Computed values

Calculations on the reaction O-H* + Si2Cl6 → O-SiCl3* + SiHCl3 (first ligand exchange; SiCl3 = trichlorosilyl) on non-crystalline SiO2 bearing 4.1 surface OH groups per nm² (simulation box cross-sectional area: 1.45 nm2) with HSE06-D3(BJ)//r²SCAN+rVV10 with a CCSD(T) cluster correction (remark: not checked against measurements; one patch of a glass that a learned potential made) yield an initial-state adsorption energy ΔE_ads (negative if energetically favourable) of -0.88 eV, an E(separated products) − E(separated reactants) of -1.63 eV, a ΔE (separated reactants → adsorbed products, before desorption) of -2.37 eV and a desorption energy of the gaseous byproduct of 0.75 eV.